{"compound": "diffusion of the pair of substitutional Ta and a vacancy on Al sites along the coincidence interface of Al3Sc(111) with O-terminated α-quartz SiO2(0001)", "system": "domain-matched at 3:4 surface unit cells, 30° twist, SiO2 carrying strains of 1.7% and 1.7%", "method": "r2SCAN meta-GGA", "remark": "this method missed its lab check; an idealized interface; a lower structure may exist", "E_seg relative to the same defect in bulk Al3Sc (negative = bound) [eV]": -2.37}